BaCu2HfSe4 (I222, orthorhombic) / r2SCAN with spin–orbit coupling / SOC-induced valence-band spin splitting 0.00 meV / CB spin splitting 84 meV
YHf2F11 (Ibam) / r²SCAN / average electron effective mass 1.30 m_e
Mg9InBi2 (P4/mmm) / r²SCAN / In 5s orbital occupancy per atom 1.7 / In 5s-band center vs. EF (occupied states) -5.69 eV / In 5p orbital occupancy per atom 3.7 / In 5p-band center vs. EF (occupied states) -2.44 eV / Bi 6s orbital occupancy per atom 1.9 / Bi 6s-band center vs. EF (occupied states) -11.54 eV
KY(NH2)4 (C2/c, monoclinic) / r2SCAN shifted to the HSE06 gap / n∞ 1.64 / electronic dielectric constant 2.70 / index of refraction at 589 nm 1.67 / long-wavelength birefringence 0.029 / birefringence Δn at 589 nm 0.037 / Abbe's number 34
Li5HF4 (R-3m, rhombohedral) / r2SCAN shifted to the HSE06 gap / ordinary index no at 589 nm (E ⊥ c) 1.50 / real part of the refractive index for E ∥ c at 589 nm 1.47
Ag4Au3In (Immm, orthorhombic) / r²SCAN / principal EFG component Vzz at the In site -1.35 ×10²¹ V/m² / In-site field-gradient asymmetry parameter 0.56 / In quadrupolar coupling magnitude 25.2 MHz / In NQR frequency ν_NQR (highest line) 4.09 MHz
Mn2Pd3CuIn2 (R3m) / r²SCAN / worst-axis ρ0λ 14.1 ×10⁻¹⁶ Ω m² / current spin polarization 46 %
LaTiO3 (R-3c, rhombohedral) / r2SCAN+U / Ti quadrupolar coupling magnitude 35.9 MHz / Ti NQR frequency ν_NQR (highest line) 7.70 MHz / principal EFG component Vzz at the O site 1.24 ×10²¹ V/m² / O-site field-gradient asymmetry parameter 0.12 / O quadrupolar coupling magnitude 0.770 MHz / O NQR frequency ν_NQR (highest line) 0.230 MHz
La4Cu3Au (Pmm2, orthorhombic) / r²SCAN / net magnetization 0.012 T / Fermi-level spin polarization 9 %
FeNi2 (Pnma, orthorhombic) / r²SCAN / Fe–Ni nearest-neighbor distance 2.45 Å
Cs2PuCl6 (P-3m1) / r2SCAN+U / principal EFG component Vzz at the Cs site 0.55 ×10²¹ V/m² / Cs-site field-gradient asymmetry parameter 0.81 / Cs quadrupolar coupling magnitude 0.045 MHz / Cs NQR frequency ν_NQR (highest line) 0.009 MHz / principal EFG component Vzz at the Cl site 5.71 ×10²¹ V/m² / Cl-site field-gradient asymmetry parameter 0.21
Zr2NiSi (P21/m, monoclinic) / r²SCAN / reflectance at a wavelength of 450 nm 44 % / reflectance at a wavelength of 550 nm 44 % / reflectance at a wavelength of 633 nm 50 % / reflectance at a wavelength of 650 nm 51 %
BaCa2PdO5 (Immm, orthorhombic) / r²SCAN / shear elastic modulus 72.4 GPa / Young's modulus 182 GPa / Poisson's ratio 0.26 / volumetric mass density 5.35 g/cm3 / bulk modulus 125 GPa / universal elastic anisotropy index 0.61
Zr3Co (Pnma) / r²SCAN / bare plasma frequency ωpl 2.11 eV / vF,rms 1.70 ×10⁵ m/s / resistivity–mean free path product (ρλ) 20.0 ×10⁻¹⁶ Ω m² / ωp,min 2.00 eV / max. plasma freq. 2.27 eV / ρ0λ along the best axis 18.2 ×10⁻¹⁶ Ω m²
Ni5Zn2GeB2 (P4/mbm, tetragonal) / r²SCAN / Fermi-level DOS projected onto Ni 3d orbitals (per eV per Ni atom) 0.51 / Fermi-level DOS projected onto Zn 3d orbitals (per eV per Zn atom) 0.011 / Fermi-level DOS projected onto Ge 4s orbitals (per eV per Ge atom) 0.055 / Fermi-level DOS projected onto Ge 4p orbitals (per eV per Ge atom) 0.27 / Fermi-level DOS projected onto B 2p orbitals (per eV per B atom) 0.35
RbY2AgSe4 (Cmcm) / r2SCAN+rVV10 / average electron effective mass 0.78 m_e